Simulation summary

At the LAK with a full core hole on r2SCAN geometries level, an O atom (neighbours Zn at 1.90 Å (which has 4 O), Zn at 1.94 Å (4 O), Zn at 1.95 Å (4 O), Zn at 1.99 Å (4 O)) in a-Ga-Zn-O (cation ratio Ga:Zn = 1:5) (defect-free, quenched sample 7, 1 eV broadening, energy scale calibrated to ZnO's measured peak) (remark: such values missed their lab check; a learned potential made the glass) shows an O K-edge XANES onset energy at σ = 0.25 Mb of 532.05 eV, an O K-edge absorption centroid position in the 528–548 eV window of 539.06 eV, an O K-edge XANES peak energy (peak 1 of 3) of 534.3 eV, an O K-edge absorption peak energy (2nd of 3 peaks) of 537.8 eV and a photon energy at the 3rd of 3 O K-edge absorption maxima of 547.4 eV. According to r2SCAN with half a core hole, an O atom (neighbours Ga at 1.87 Å (which has 4 O), In at 2.09 Å (6 O), In at 2.22 Å (6 O)) in a-InGaZnO₄ (defect-free, quenched sample 8, 1 eV broadening, energy scale calibrated to ZnO's measured peak) (remark: such values missed their lab check; a learned potential made the glass) has an O K-edge XANES onset energy at σ = 0.25 Mb of 531.34 eV, an O K-edge absorption centroid position in the 528–548 eV window of 538.79 eV, an O K-edge XANES peak energy (peak 1 of 2) of 533.3 eV and an O K-edge absorption peak energy (2nd of 2 peaks) of 537.5 eV. According to r2SCAN with half a core hole, the mean spectrum of 8 random O atoms in amorphous In-Ga-Zn oxide (In:Ga:Zn = 4:1:1) (defect-free, quenched sample 7, 1 eV broadening, energy scale calibrated to ZnO's measured peak) (remark: such values missed their lab check; a learned potential made the glass) has an O K-edge XANES onset energy at σ = 0.25 Mb of 531.45 eV, an O K-edge absorption centroid position in the 528–548 eV window of 538.47 eV, an O K-edge XANES peak energy (peak 1 of 2) of 534.1 eV and an O K-edge absorption peak energy (2nd of 2 peaks) of 537.8 eV. According to r2SCAN with a full core hole, an O atom (of a hydroxyl; neighbours Zn at 1.97 Å (which has 4 O), Zn at 2.09 Å (4 O), Zn at 2.22 Å (5 O); H at 0.993 Å; 0.99 Å from the defect) at interstitial H (charge +1; as a hydroxyl; nearest metals Zn at 2.3 Å, Zn at 2.4 Å, Zn at 2.5 Å, Zn at 2.5 Å and Zn at 2.8 Å) in a-In-Zn-O (cation ratio In:Zn = 1:5) (1 eV broadening, energy scale calibrated to ZnO's measured peak) (remark: such values missed their lab check; a learned potential made the glass) has an O K-edge XANES onset energy at σ = 0.25 Mb of 533.30 eV, an O K-edge absorption centroid position in the 528–548 eV window of 539.43 eV, an O K-edge XANES peak energy (peak 1 of 2) of 535.8 eV and an O K-edge absorption peak energy (2nd of 2 peaks) of 539.0 eV.